Simulation summary

Co7PdNi2 (P3m1) was studied in SevenNet-0 (machine-learned potential), where its bulk modulus B_0 equals 171 GPa.
Within DFT (r2SCAN), TaVGa (Imma) is found to have a bulk modulus B_0 of 193 GPa.